Computed values

We ran r²SCAN+D4 on LiS2 (Pa-3) and found that its mean density of states in a window of roughly ±0.4 eV centred on E_F is 0.882 states/eV per atom. When Ga5B3N7P (P3m1) is calculated with LDA, the mean density of states in a window of roughly ±0.4 eV centred on E_F is 0.108 states/eV per atom. When Zr3TaSe8 (C2/m) is calculated with OFR2, the mean density of states in a window of roughly ±0.4 eV centred on E_F is 0.339 states/eV per atom. When Ba2AgAl2O6 (C2/m) is calculated with PBEsol, the mean density of states in a window of roughly ±0.4 eV centred on E_F is 0.183 states/eV per atom. We ran r²SCAN+rVV10 on In4Al2N5As (P3m1) and found that its mean density of states in a window of roughly ±0.4 eV centred on E_F is 0.147 states/eV per atom. We ran SCAN on Mg2Ge (Pnma) (+1.6% biaxial strain in the (001) plane) and found that its mean density of states in a window of roughly ±0.4 eV centred on E_F is 0.177 states/eV per atom. When Hf2Nb3RuN6 (Amm2) is calculated with PBEsol, the mean density of states in a window of roughly ±0.4 eV centred on E_F is 0.417 states/eV per atom. When Pd2CoNiSb8 (P-1) is calculated with PBEsol, the mean density of states in a window of roughly ±0.4 eV centred on E_F is 0.463 states/eV per atom. When VPt3S3Se5 (P3m1) is calculated with rVV10+SOC, the mean density of states in a window of roughly ±0.4 eV centred on E_F is 0.375 states/eV per atom, the maximum site-projected spin moment is 1.363 Bohr magnetons and the largest absolute orbital contribution to an atom's magnetic moment is 0.039 Bohr magnetons. When Nb3VAu2 (P-1) is calculated with PBEsol, the mean density of states in a window of roughly ±0.4 eV centred on E_F is 0.710 states/eV per atom, the highest Gamma-point phonon wavenumber of the calculated cell is 261.1 1/cm and the total energy with respect to the Amm2-ordered phase is 1.538 meV atom⁻¹. When FeIr9Cu2 (P4/mmm) is calculated with r2SCAN, the mean density of states in a window of roughly ±0.4 eV centred on E_F is 1.125 states/eV per atom, the electron spin polarization in an energy window around E_F is 0.39 % and the maximum site-projected spin moment is 3.113 Bohr magnetons. When Li2CaY3S6 (C2/m) is calculated with LDA, the mean density of states in a window of roughly ±0.4 eV centred on E_F is 0.231 states/eV per atom. When W2VS4Se2 (P3m1) (no spin) is calculated with SCAN+rVV10, the mean density of states in a window of roughly ±0.4 eV centred on E_F is 0.257 states/eV per atom. We ran SCAN+rVV10 on Mn4Co8SnPb3 (Pm-3m) and found that its mean density of states in a window of roughly ±0.4 eV centred on E_F is 0.615 states/eV per atom, its electron spin polarization in an energy window around E_F is -15.29 % and its maximum site-projected spin moment is 3.617 Bohr magnetons. We ran AM05 on Nb2V2Pt (Pm) (ordered, space group Pm, 55% unlike pairs) and found that its mean density of states in a window of roughly ±0.4 eV centred on E_F is 1.162 states/eV per atom. When Ag3AlS4 (Pc) is calculated with HSE06, the mean density of states in a window of roughly ±0.4 eV centred on E_F is 0.434 states/eV per atom. When AuBiCo6In4 (P3m1) is calculated with r2SCAN, the mean density of states in a window of roughly ±0.4 eV centred on E_F is 0.691 states/eV per atom, the electron spin polarization in an energy window around E_F is -47.54 % and the maximum site-projected spin moment is 2.176 Bohr magnetons. We ran r2SCAN on Zr3Fe2Ni (I4/mmm) and found that its mean density of states in a window of roughly ±0.4 eV centred on E_F is 0.827 states/eV per atom, its electron spin polarization in an energy window around E_F is -10.54 % and its maximum site-projected spin moment is 1.696 Bohr magnetons. We ran PBEsol on Ta16Cu2Au2AlGa3 (I422) (at 4.5 GPa) and found that its mean density of states in a window of roughly ±0.4 eV centred on E_F is 0.662 states/eV per atom. We ran LDA on Zr2W3TiC6 (P4mm) (with the lattice vectors of Ta2W3TiC6) and found that its mean density of states in a window of roughly ±0.4 eV centred on E_F is 0.355 states/eV per atom. When TiNiCo6 (P4/mmm) (ordered, space group P4/mmm, 33% unlike pairs) is calculated with r2SCAN (remark: doubtful), the mean density of states in a window of roughly ±0.4 eV centred on E_F is 0.856 states/eV per atom, the electron spin polarization in an energy window around E_F is -79.24 % and the maximum site-projected spin moment is 1.762 Bohr magnetons. When CoPtZrSi2 (F222) is calculated with r²SCAN+rVV10, the mean density of states in a window of roughly ±0.4 eV centred on E_F is 0.553 states/eV per atom. We ran r²SCAN+rVV10 on cupric oxide (CuO) (Cmce) and found that its mean density of states in a window of roughly ±0.4 eV centred on E_F is 0.706 states/eV per atom. When HfTa2Pt2S10 (C2/m) (at 4.5 GPa) is calculated with MS1, the mean density of states in a window of roughly ±0.4 eV centred on E_F is 0.272 states/eV per atom. We ran GFN1-xTB (tight binding) on TaNbW6S12Se4 (Imm2) and found that its mean density of states in a window of roughly ±0.4 eV centred on E_F is 0.378 states/eV per atom. When Ti3Nb4N7 (R-3m) (at 6 GPa) is calculated with GAM, the mean density of states in a window of roughly ±0.4 eV centred on E_F is 0.460 states/eV per atom. When Cu2WS5 (C2/m) is calculated with r2SCAN, the mean density of states in a window of roughly ±0.4 eV centred on E_F is 0.439 states/eV per atom. We ran PBEsol on VPt2Al4 (R-3m) (under uniaxial strain of +1% in the [1-100] direction) (remark: not the ground state) and found that its mean density of states in a window of roughly ±0.4 eV centred on E_F is 0.501 states/eV per atom, its strain energy per atom is 1.057 meV atom⁻¹ and its uniaxial normal stress (compression negative) is 2.196 GPa. We ran r²SCAN+rVV10 on Sn4Zn4Te3Se5 (Cmm2) (Cmm2 order with 58% unlike pairs) and found that its mean density of states in a window of roughly ±0.4 eV centred on E_F is 0.107 states/eV per atom. When HfTi2PdNi3P4 (Pm) (under biaxial strain of +1% in the (001) plane) is calculated with SCAN, the mean density of states in a window of roughly ±0.4 eV centred on E_F is 0.343 states/eV per atom. We ran N12 on CdCoF5 (Immm) (spins alternating (001) planes) and found that its mean density of states in a window of roughly ±0.4 eV centred on E_F is 0.527 states/eV per atom, its maximum site-projected spin moment is 2.460 Bohr magnetons and its E − E(FM start) is -14.53 meV per Co atom. We ran PBEsol on MgCdY6Si4 (P4/mmm) and found that its mean density of states in a window of roughly ±0.4 eV centred on E_F is 0.832 states/eV per atom.